When V$_{3}$GaO$_{8}$ (space group Cm) is calculated with r2SCAN, the maximum spin magnetic moment on a single atom is 0.768 μB.
We ran OFR2 on Ti$_{3}$HfC$_{3}$N (space group Amm2) (using the Ti$_{3}$NbC$_{3}$N cell parameters) and found that its computed energy gap is 0.00 eV.